When a neutral Pd-on-Zn antisite (next to 2 Pd and 10 Zn) in PdZn7 in Fm-3m (32-atom cell, Pd-rich) is calculated with r2SCAN (remark: doubtful), the ΔEf is -1.62 eV.
When a neutral Te vacancy in Zr3SSe4Te in P3m1 (36-atom cell, from the pure elements) is calculated with rev-vdW-DF2 (remark: doubtful: it includes the strain energy of another functional's geometry), the ΔEf is 2.98 eV.
We ran SOGGA on the neutral point defect V_{Hg} (site 1 of 2) in mercury zinc sulfide (Hg3Zn4S7) in I-4m2 (28 atoms per supercell, pure elements as reference) (remark: doubtful: it includes the strain energy of another functional's geometry) and found that its ΔEf is 2.92 eV.
When the neutral point defect V_{Y} (site 1 of 2) in yttrium scandium indium nitride (Y2ScInN4) in C2/m (32 atoms per supercell, pure elements as reference) is calculated with PBEsol (remark: doubtful), the ΔEf is 9.23 eV.